Simulation summary

With DFT-r2SCAN, we obtain for Cs8Sb2O9 in C2/m a density of 4.66 g/cm3, a formation energy with respect to competing phases of 22 meV/atom and an atomisation energy per atom of 3.50 eV/atom.

With DFT-r2SCAN, we obtain for NaHf4P5 in R-3m a V/N of 19.2 Å³ per atom.

With r²SCAN+rVV10, we obtain for CsZn2As2 in I4/mmm a V/N of 25.0 Å³ per atom.

Calculations on the (103) surface of LaRhP in I41md with r²SCAN+rVV10 yield a surface energy γ of 1.47 J m⁻².